Calculated properties

PBE gives Sn2CdIn (Fm-3m) a density of electronic states g(E) within roughly 0.2 eV on either side of the Fermi level of 0.554 states/eV per atom.

r2SCAN predicts that Be2Si (Fm-3m) (-1% biaxial strain in the (001) plane) has a density of electronic states g(E) within roughly 0.2 eV on either side of the Fermi level of 0.119 states/eV per atom, a total energy per atom referenced to zero strain of 1.107 meV atom⁻¹ and a direction-averaged in-plane stress σip (positive for tension) of -1.553 GPa.

LDA predicts that Mo3Ag (P2/m) (+1.5% uniaxial strain along [100]) has a density of electronic states g(E) within roughly 0.2 eV on either side of the Fermi level of 0.737 states/eV per atom, a total energy per atom referenced to zero strain of 1.485 meV atom⁻¹ and a uniaxial normal stress (compression negative) of 1.758 GPa.

PBEsol gives Pt4GeSi3 (Pm) (-1.5% axial strain in the [010] direction) a density of electronic states g(E) within roughly 0.2 eV on either side of the Fermi level of 0.235 states/eV per atom, a total energy per atom referenced to zero strain of 1.361 meV atom⁻¹ and a uniaxial normal stress (compression negative) of -1.932 GPa.

PBE gives MnP-type VAs (Pnma) a density of electronic states g(E) within roughly 0.2 eV on either side of the Fermi level of 0.612 states/eV per atom.

WC gives AgAuCuBi (P3m1) a density of electronic states g(E) within roughly 0.2 eV on either side of the Fermi level of 0.412 states/eV per atom and an average Fermi velocity of 7.646 10⁵ m/s.

PBE predicts that TaNbAsP (Imm2) (-1% axial strain in the [100] direction) has a density of electronic states g(E) within roughly 0.2 eV on either side of the Fermi level of 0.150 states/eV per atom, an average Fermi velocity of 3.385 10⁵ m/s, a total energy per atom referenced to zero strain of 1.245 meV atom⁻¹ and a uniaxial normal stress (compression negative) of -2.294 GPa.

PBE gives Ag2In2SbF (P4mm) (external pressure of 10 GPa) a density of electronic states g(E) within roughly 0.2 eV on either side of the Fermi level of 0.238 states/eV per atom.